Relaxed structures from a DFT study of S on As's site at the As core of the Frank partial of vacancy type in GaAs (F-43m)

They can include metastable forms and reference structures, such as a clean host or a free molecule. Learned potentials proposed many of the starting structures, and made any amorphous part.

The defect in the dipole's cell (As307Ga308S, charge +1), relaxed in r2SCAN:
616
Lattice="21.3215 -21.2769 -1.8854 20.0624 21.2769 1.9412 0 0 16.0337" pbc="T T T"
As 23.967 -11.872 0.05
Ga 26.284 -11.037 0.028
As 26.291 -8.581 0.032
Ga 28.539 -7.617 0.007
As 33.07 -7.457 0.03
Ga 7.863 -6.648 0.043
As 28.514 -5.209 0.022
Ga 24.01 -4.544 0.041
As 7.912 -4.176 0.031
Ga 30.557 -3.884 0.034
As 35.282 -3.735 0.049
Ga 10.277 -3.64 -0.031
Ga 3.355 -2.956 0.03
As 24.104 -2.11 0.039
Ga 29.547 -1.7 0.035
Ga 26.368 -1.226 0.022
As 3.501 -0.469 0.042
As 37.712 -0.355 0.049
As 19.11 -18.342 0.09
Ga 21.496 -17.578 0.093
As 21.583 -15.116 0.072
Ga 23.937 -14.334 0.06
Ga 16.945 -14.101 0.077
As 17 -11.636 0.07
Ga 19.345 -10.949 0.065
Ga 12.429 -10.408 0.078
As 19.378 -8.499 0.063
As 12.446 -7.952 0.09
Ga 21.7 -7.754 0.053
Ga 14.814 -7.396 0.06
Ga 35.275 -6.261 0.051
As 21.709 -5.308 0.053
As 14.849 -4.963 0.062
Ga 17.195 -4.334 0.067
Ga 37.64 -2.851 0.055
As 17.251 -1.915 0.089
Ga 19.565 -1.176 0.068
Ga 12.685 -0.616 0.106
Ga 14.938 2.095 0.22
As 12.573 1.729 0.883
Ga 9.48 7.556 1.784
As 7.363 6.19 1.938
As 14.097 7.66 1.928
As 9.538 10.015 1.867
As 16.309 11.029 1.95
Ga 11.685 11.334 1.911
Ga 27.456 -14.285 2.036
As 27.473 -11.786 2.038
Ga 29.689 -10.632 2.009
As 29.764 -8.169 2.027
Ga 25.15 -7.766 2.04
Ga 31.894 -6.786 2.038
As 25.152 -5.316 2.042
Ga 27.412 -4.389 2.026
As 31.891 -4.276 2.039
As 4.506 -3.834 2.032
Ga 6.895 -3.172 2.034
Ga 34.057 -2.935 2.046
As 27.73 -1.957 2.03
Ga 22.998 -1.249 2.048
As 7.176 -0.653 2.024
As 34.067 -0.307 2.04
Ga 4.816 0.32 2.018
Ga 31.874 0.992 2.03
As 22.989 1.178 2.045
Ga 25.298 1.952 2.032
As 4.992 2.822 2.002
As 32.157 3.475 2.021
Ga 7.399 3.622 2.018
Ga 34.542 4.03 2.024
As 25.299 4.359 2.022
As 18.521 4.526 2.033
Ga 27.646 4.926 2.02
Ga 20.816 5.305 2.019
As 34.651 6.517 2.013
As 27.724 7.359 2.005
As 20.843 7.743 1.992
Ga 30.103 7.862 2.007
Ga 23.16 8.479 1.996
Ga 16.344 8.591 1.965
As 30.123 10.319 1.999
As 23.186 10.923 1.982
Ga 25.527 11.602 1.988
Ga 18.616 11.869 1.964
As 25.561 14.05 1.978
As 18.638 14.324 1.954
Ga 20.979 15.105 1.966
As 21.046 17.565 1.958
As 22.69 -18.405 2.099
Ga 17.94 -17.491 2.094
As 25.12 -15.145 2.065
As 18.063 -15.012 2.081
Ga 20.423 -14.277 2.078
As 20.478 -11.814 2.068
As 13.546 -11.337 2.071
Ga 22.813 -11.043 2.057
Ga 15.898 -10.717 2.075
As 22.841 -8.586 2.054
As 15.922 -8.266 2.076
As 8.958 -7.569 2.055
Ga 18.269 -7.624 2.068
Ga 11.308 -6.971 2.065
As 18.296 -5.187 2.073
As 11.323 -4.485 2.072
Ga 20.61 -4.454 2.06
Ga 13.73 -4.124 2.065
As 20.691 -2.017 2.063
As 13.71 -1.723 2.074
Ga 16.09 -1.084 2.079
Ga 38.953 0.455 2.051
As 16.255 1.31 2.085
Ga 18.524 2.097 2.057
Ga 13.992 5.274 2.143
As 11.58 4.755 2.575
As 12.732 1.52 3.359
As 10.849 6.892 3.674
Ga 12.898 8.286 3.91
As 12.892 10.715 3.923
As 15.15 14.251 3.943
As 17.505 17.599 3.948
As 19.972 20.878 3.948
Ga 26.273 -11.038 4.044
As 26.283 -8.58 4.046
As 12.448 -7.938 4.046
Ga 28.516 -7.587 4.024
As 33.075 -7.468 4.041
As 28.502 -5.188 4.036
Ga 24.014 -4.545 4.049
Ga 30.555 -3.88 4.04
As 35.282 -3.736 4.048
Ga 3.355 -2.958 4.028
Ga 29.544 -1.698 4.019
Ga 26.37 -1.231 4.045
As 3.506 -0.473 3.999
Ga 1.165 0.399 3.995
As 30.534 0.499 4.039
Ga 35.36 0.515 4.036
As 26.398 1.149 4.046
Ga 21.858 2.02 4.048
Ga 15.048 2.116 4.016
As 35.62 3.047 4.032
Ga 3.76 3.656 3.991
As 28.735 4.117 4.043
As 21.906 4.454 4.032
Ga 31.123 4.478 4.038
Ga 24.217 5.192 4.04
Ga 17.439 5.353 4.046
As 31.21 6.936 4.017
Ga 33.574 7.479 4.02
As 24.27 7.622 4
As 17.442 7.783 3.988
Ga 26.611 8.274 3.987
Ga 19.739 8.59 3.998
As 26.641 10.709 3.986
As 19.75 11.037 3.975
Ga 29.015 11.246 4
Ga 15.133 11.776 3.952
Ga 22.077 11.798 3.983
As 22.121 14.255 3.972
Ga 24.474 14.968 3.983
Ga 17.468 15.131 3.956
Ga 19.873 18.401 3.957
As 19.114 -18.343 4.101
Ga 21.502 -17.582 4.106
As 21.582 -15.119 4.085
Ga 23.936 -14.34 4.074
Ga 16.944 -14.107 4.083
As 23.961 -11.876 4.063
As 17 -11.641 4.076
Ga 19.346 -10.95 4.073
Ga 12.436 -10.394 4.06
As 19.38 -8.5 4.07
Ga 21.703 -7.755 4.06
Ga 14.811 -7.369 4.085
Ga 7.859 -6.639 4.059
Ga 35.276 -6.262 4.056
As 21.713 -5.31 4.062
As 14.837 -4.928 4.096
Ga 17.189 -4.326 4.076
As 7.901 -4.163 4.064
Ga 37.64 -2.849 4.062
As 24.105 -2.112 4.054
As 17.246 -1.905 4.068
Ga 19.561 -1.165 4.055
Ga 12.701 -0.783 4.115
As 37.712 -0.353 4.053
Ga 8.247 0.108 4.149
As 19.555 1.266 4.089
As 8.549 2.613 4.052
As 15.178 4.506 4.088
Ga 10.267 -3.643 4.176
Ga 11.007 3.091 4.266
As 10.352 -1.219 4.813
Ga 28.613 1.827 4.8
Ga 9.55 7.334 5.795
As 9.598 9.877 5.833
As 7.345 6.151 5.902
As 13.996 7.523 5.938
Ga 11.686 11.314 5.926
Ga 27.488 -14.306 6.047
As 27.487 -11.801 6.036
Ga 29.713 -10.664 5.957
As 29.774 -8.188 6.003
Ga 31.891 -6.779 6.036
Ga 27.412 -4.383 6.046
As 31.89 -4.268 6.045
As 4.469 -3.848 6.042
As 27.747 -1.954 6.046
As 34.127 -0.337 6.048
Ga 4.666 0.34 6.031
Ga 31.934 0.872 6.039
As 22.941 1.169 6.049
Ga 25.221 1.913 6.038
As 4.954 2.823 6.001
As 32.154 3.411 6.03
Ga 7.368 3.608 6.022
Ga 34.527 4.02 6.034
As 25.336 4.342 6.027
Ga 27.668 5.061 6.024
Ga 20.812 5.295 6.042
As 34.649 6.509 6.026
As 27.709 7.458 6.012
As 20.859 7.736 5.998
Ga 30.106 7.882 6.015
Ga 16.253 8.52 5.981
Ga 23.171 8.483 6.003
As 30.132 10.336 6.008
As 23.19 10.924 5.989
As 16.283 10.981 5.961
Ga 25.534 11.585 5.997
Ga 18.594 11.846 5.975
As 25.562 14.039 5.99
As 18.628 14.308 5.963
Ga 20.971 15.097 5.972
As 21.045 17.56 5.962
As 22.699 -18.405 6.117
Ga 17.939 -17.49 6.101
As 25.136 -15.146 6.077
As 18.06 -15.01 6.09
Ga 20.419 -14.276 6.086
As 20.477 -11.813 6.078
As 13.536 -11.317 6.077
Ga 22.81 -11.041 6.067
Ga 15.896 -10.729 6.079
As 22.84 -8.584 6.064
As 15.923 -8.283 6.076
Ga 25.148 -7.761 6.051
As 8.973 -7.573 6.061
Ga 18.267 -7.627 6.075
Ga 11.358 -7.093 6.077
As 25.153 -5.312 6.054
As 18.29 -5.192 6.077
As 11.409 -4.662 6.083
Ga 20.604 -4.459 6.065
Ga 13.74 -3.999 6.098
Ga 6.835 -3.169 6.065
Ga 34.072 -2.95 6.053
As 20.66 -2.024 6.067
As 13.848 -1.546 6.136
Ga 22.973 -1.259 6.055
Ga 16.203 -1.031 6.086
As 6.924 -0.636 6.085
Ga 38.962 0.453 6.059
As 16.045 1.372 6.132
Ga 18.384 2.112 6.078
As 18.51 4.537 6.07
Ga 13.9 5.076 6.072
As 12.116 3.421 6.388
As 10.382 -1.185 7.341
Ga 28.612 1.829 7.273
As 10.706 6.856 7.843
Ga 12.831 8.203 7.933
As 12.875 10.663 7.934
Ga 26.285 -11.037 8.045
As 26.291 -8.581 8.05
Ga 28.54 -7.618 8.026
As 33.07 -7.453 8.046
As 28.515 -5.21 8.04
As 7.915 -4.169 8.049
Ga 10.278 -3.619 7.984
Ga 3.355 -2.954 8.048
Ga 26.366 -1.226 8.039
Ga 8.335 0.202 7.963
Ga 1.163 0.4 8.036
As 30.532 0.499 8.038
As 26.397 1.154 8.033
As 8.585 2.824 8.046
As 35.62 3.044 8.038
Ga 3.776 3.656 8.01
As 28.733 4.123 8.012
As 21.918 4.451 8.043
Ga 31.123 4.479 8.018
Ga 24.224 5.192 8.017
As 31.21 6.938 8.018
Ga 33.571 7.494 8.024
As 24.269 7.622 8.013
As 17.45 7.783 7.981
Ga 26.61 8.273 8.033
Ga 19.745 8.587 7.991
As 26.639 10.706 8.012
As 19.75 11.033 7.98
Ga 29.011 11.246 8.01
Ga 15.112 11.76 7.955
Ga 22.076 11.794 7.99
As 15.143 14.245 7.951
As 22.112 14.248 7.98
Ga 24.461 14.958 7.987
Ga 17.465 15.129 7.963
As 17.507 17.601 7.955
Ga 19.88 18.404 7.965
As 19.999 20.882 7.956
As 19.11 -18.342 8.108
Ga 21.496 -17.578 8.111
As 21.583 -15.116 8.09
Ga 23.937 -14.334 8.077
Ga 16.945 -14.101 8.093
As 23.968 -11.873 8.067
As 17 -11.635 8.087
Ga 19.345 -10.948 8.081
Ga 12.429 -10.405 8.094
As 19.378 -8.498 8.079
As 12.446 -7.949 8.105
Ga 21.7 -7.753 8.069
Ga 14.812 -7.387 8.074
Ga 7.865 -6.641 8.06
Ga 35.275 -6.259 8.066
As 21.709 -5.307 8.069
As 14.844 -4.951 8.073
Ga 24.01 -4.543 8.057
Ga 17.192 -4.328 8.082
Ga 30.558 -3.883 8.051
As 35.282 -3.734 8.066
Ga 37.641 -2.85 8.071
As 24.102 -2.109 8.055
As 17.244 -1.908 8.103
Ga 29.545 -1.7 8.051
Ga 19.56 -1.171 8.084
Ga 12.694 -0.583 8.115
As 3.502 -0.468 8.061
As 37.713 -0.354 8.065
Ga 35.361 0.513 8.061
As 19.564 1.26 8.05
Ga 21.864 2.017 8.055
Ga 10.711 4.349 8.145
As 15.115 4.522 8.114
Ga 17.392 5.355 8.077
Ga 14.948 2.121 8.239
As 12.589 1.752 8.911
Ga 9.468 7.573 9.797
As 14.098 7.663 9.937
As 9.533 10.028 9.889
Ga 11.684 11.339 9.924
Ga 29.687 -10.628 10.032
As 29.764 -8.166 10.049
Ga 27.412 -4.388 10.043
As 4.507 -3.833 10.05
As 27.73 -1.957 10.046
As 7.181 -0.647 10.044
Ga 4.818 0.321 10.04
Ga 31.874 0.992 10.046
Ga 25.296 1.953 10.049
As 4.987 2.822 10.034
As 32.157 3.475 10.037
Ga 7.393 3.624 10.04
Ga 34.542 4.03 10.04
As 25.299 4.359 10.04
Ga 27.646 4.926 10.037
Ga 20.821 5.306 10.046
As 7.359 6.193 9.956
As 34.651 6.517 10.029
As 27.724 7.36 10.022
As 20.845 7.744 10.009
Ga 30.103 7.862 10.024
Ga 23.161 8.481 10.013
Ga 16.344 8.593 9.977
As 30.124 10.32 10.015
As 23.188 10.924 9.999
As 16.309 11.031 9.965
Ga 25.528 11.604 10.005
Ga 18.616 11.87 9.98
As 25.563 14.053 9.994
As 18.639 14.325 9.971
Ga 20.979 15.106 9.982
As 21.047 17.566 9.975
As 22.688 -18.405 10.12
Ga 17.939 -17.49 10.111
As 25.118 -15.144 10.085
As 18.062 -15.011 10.097
Ga 20.422 -14.276 10.095
Ga 27.454 -14.282 10.051
As 20.478 -11.813 10.084
As 27.472 -11.784 10.057
As 13.547 -11.337 10.087
Ga 22.812 -11.043 10.073
Ga 15.898 -10.715 10.09
As 22.84 -8.585 10.07
As 15.921 -8.263 10.089
Ga 25.15 -7.765 10.056
As 8.959 -7.569 10.071
Ga 18.268 -7.622 10.083
Ga 11.308 -6.969 10.08
Ga 31.894 -6.785 10.056
As 25.152 -5.315 10.058
As 18.294 -5.184 10.087
As 11.324 -4.483 10.084
Ga 20.609 -4.453 10.076
As 31.891 -4.276 10.057
Ga 13.732 -4.116 10.082
Ga 6.896 -3.166 10.053
Ga 34.057 -2.934 10.063
As 20.688 -2.016 10.077
As 13.705 -1.717 10.089
Ga 22.996 -1.248 10.064
Ga 16.085 -1.081 10.098
As 34.067 -0.307 10.057
Ga 38.953 0.455 10.068
As 22.986 1.179 10.061
As 16.259 1.312 10.105
Ga 18.527 2.095 10.078
As 18.528 4.525 10.064
Ga 13.995 5.275 10.129
As 11.576 4.772 10.542
As 12.772 1.475 11.44
As 10.843 6.892 11.678
Ga 12.889 8.291 11.907
As 12.889 10.719 11.937
Ga 28.514 -7.584 12.044
Ga 3.355 -2.958 12.045
Ga 29.545 -1.698 12.035
As 3.506 -0.473 12.018
Ga 1.165 0.398 12.013
As 35.619 3.047 12.048
Ga 3.756 3.656 12.013
As 31.211 6.936 12.034
Ga 33.575 7.479 12.036
As 24.271 7.622 12.018
As 17.438 7.782 12.002
Ga 26.612 8.275 12.004
Ga 19.738 8.588 12.014
As 26.641 10.709 12.003
As 19.749 11.036 11.991
Ga 29.016 11.247 12.017
Ga 15.132 11.777 11.966
Ga 22.077 11.798 12
As 15.149 14.252 11.959
As 22.121 14.255 11.989
Ga 24.475 14.969 12
Ga 17.468 15.131 11.972
As 17.505 17.6 11.965
Ga 19.873 18.401 11.974
As 19.972 20.878 11.966
As 19.111 -18.343 12.119
Ga 21.498 -17.581 12.124
As 21.581 -15.118 12.102
Ga 23.934 -14.338 12.092
Ga 16.943 -14.106 12.099
As 23.959 -11.875 12.08
As 17 -11.64 12.091
Ga 26.271 -11.037 12.062
Ga 19.345 -10.95 12.089
Ga 12.436 -10.395 12.076
As 26.282 -8.579 12.063
As 19.379 -8.5 12.086
As 12.448 -7.94 12.06
Ga 21.702 -7.755 12.076
As 33.076 -7.468 12.059
Ga 14.812 -7.371 12.101
Ga 7.856 -6.644 12.076
Ga 35.277 -6.262 12.074
As 21.712 -5.31 12.077
As 28.501 -5.187 12.054
As 14.837 -4.932 12.11
Ga 24.014 -4.545 12.065
Ga 17.189 -4.328 12.093
As 7.899 -4.169 12.079
Ga 30.555 -3.881 12.057
As 35.282 -3.736 12.066
Ga 37.64 -2.849 12.079
As 24.105 -2.112 12.069
As 17.247 -1.908 12.083
Ga 19.561 -1.168 12.073
Ga 26.371 -1.231 12.061
As 37.711 -0.353 12.07
As 30.535 0.499 12.055
Ga 35.36 0.515 12.053
As 26.399 1.149 12.062
As 19.559 1.263 12.109
Ga 21.861 2.018 12.067
Ga 15.067 2.096 12.053
As 8.592 2.622 12.088
As 28.736 4.117 12.06
As 15.156 4.49 12.091
As 21.911 4.452 12.055
Ga 31.124 4.478 12.054
Ga 24.22 5.192 12.06
Ga 17.427 5.352 12.069
Ga 10.266 -3.66 12.19
Ga 12.704 -0.819 12.16
Ga 8.264 0.109 12.168
Ga 11.073 3.083 12.213
As 10.351 -1.24 12.833
Ga 28.613 1.827 12.816
Ga 9.56 7.326 13.811
As 7.347 6.159 13.919
As 9.601 9.872 13.852
Ga 11.686 11.313 13.942
Ga 29.713 -10.667 13.974
As 29.774 -8.191 14.02
Ga 4.668 0.34 14.048
As 4.967 2.824 14.018
As 32.154 3.412 14.047
Ga 7.383 3.623 14.036
As 25.341 4.341 14.045
Ga 27.671 5.061 14.042
As 34.649 6.509 14.043
As 27.71 7.458 14.029
As 13.988 7.557 13.95
As 20.856 7.735 14.015
Ga 30.106 7.882 14.032
Ga 16.26 8.53 13.996
Ga 23.17 8.481 14.02
As 30.132 10.335 14.024
As 23.188 10.922 14.006
As 16.283 10.987 13.977
Ga 25.532 11.583 14.013
Ga 18.595 11.847 13.991
As 25.56 14.036 14.007
As 18.628 14.308 13.98
Ga 20.971 15.097 13.989
As 21.045 17.56 13.979
As 22.699 -18.404 14.131
Ga 17.937 -17.489 14.119
As 25.136 -15.145 14.092
As 18.059 -15.009 14.107
Ga 20.418 -14.275 14.103
Ga 27.488 -14.304 14.067
As 20.475 -11.812 14.094
As 27.486 -11.8 14.053
As 13.536 -11.317 14.094
Ga 22.808 -11.04 14.084
Ga 15.896 -10.731 14.096
As 22.839 -8.583 14.081
As 15.923 -8.285 14.093
Ga 25.147 -7.761 14.068
As 8.972 -7.577 14.078
Ga 18.267 -7.63 14.091
Ga 11.358 -7.102 14.093
Ga 31.892 -6.781 14.054
As 25.152 -5.311 14.07
As 18.292 -5.194 14.093
As 11.411 -4.673 14.099
Ga 20.605 -4.461 14.082
Ga 27.411 -4.381 14.063
As 31.89 -4.27 14.062
Ga 13.745 -4.02 14.121
As 4.47 -3.85 14.058
Ga 6.837 -3.173 14.08
Ga 34.072 -2.95 14.071
As 20.663 -2.026 14.084
As 27.748 -1.953 14.062
Ga 22.975 -1.26 14.072
Ga 16.206 -1.044 14.106
As 6.928 -0.636 14.096
As 34.127 -0.337 14.065
Ga 38.961 0.453 14.076
Ga 31.934 0.872 14.056
As 22.944 1.167 14.067
Ga 25.224 1.912 14.056
Ga 18.394 2.108 14.101
Ga 34.527 4.021 14.051
As 18.502 4.533 14.087
Ga 13.959 5.127 14.086
Ga 20.808 5.294 14.059
As 13.856 -1.573 14.17
As 16.059 1.361 14.161
S 12.002 3.788 14.253
Ga 28.614 1.829 15.29
As 10.38 -1.208 15.357
As 10.72 6.831 15.858
Ga 8.342 0.176 15.979
As 8.615 2.819 16.048
Ga 3.776 3.657 16.022
As 28.735 4.123 16.029
Ga 31.124 4.479 16.035
Ga 24.226 5.191 16.032
As 31.21 6.938 16.035
Ga 33.571 7.493 16.041
As 24.269 7.62 16.03
As 17.441 7.779 15.998
Ga 12.833 8.204 15.962
Ga 26.61 8.271 16.05
Ga 19.741 8.582 16.008
As 12.874 10.663 15.952
As 26.638 10.704 16.029
As 19.747 11.03 15.997
Ga 29.01 11.243 16.027
Ga 15.112 11.76 15.975
Ga 22.073 11.791 16.007
As 15.143 14.244 15.968
As 22.11 14.246 15.997
Ga 24.46 14.956 16.004
Ga 17.465 15.129 15.98
As 17.506 17.6 15.972
Ga 19.88 18.403 15.982
As 19.997 20.881 15.973
Ga 1.162 0.4 16.051
As 30.533 0.499 16.055
Ga 35.361 0.513 16.078
As 26.399 1.154 16.051
As 19.571 1.256 16.071
Ga 21.869 2.016 16.073
As 35.618 3.044 16.055
As 21.92 4.449 16.056
As 15.074 4.5 16.141
Ga 17.366 5.35 16.083
Ga 10.72 4.323 16.22
